According to HSE06, Sr2UMoO6 (space group P21/c) has a calculated min. direct gap of 2.60 eV.
According to r2SCAN, LiTlRhF6 (space group Cmm2) has an average Bader volume of Li of 3.5 Å³, an average Bader volume of Tl of 21.7 Å³, an average Bader volume of Rh of 12.1 Å³ and an average Bader volume of F of 15.0 Å³.